Q: What does PET-OMat-S (machine-learned potential) give for tetragonal MoFeIn in I4mm, #107?
A: The softest optical mode frequency at q = 0 (negative if unstable) is 115.3 cm⁻¹.